Computed values

compound  symmetry  system  method  result
Ta3Sn  Pm-3n  Cd substituting for Sn, 12.5% Cd  SG4  N(E) within ~0.4 eV of EF 1.037 states/eV per atom
MgCu2O3  Pmmn  Na substituting for Cu, 25% Na  r²SCAN  lattice parameter a 3.975 angstrom; length of lattice vector b 9.609 angstrom; c-axis lattice parameter 3.161 angstrom; avg. dopant–NN distance (4 neighbors) 2.252 angstrom; relative change in mean atomic volume 0.991 %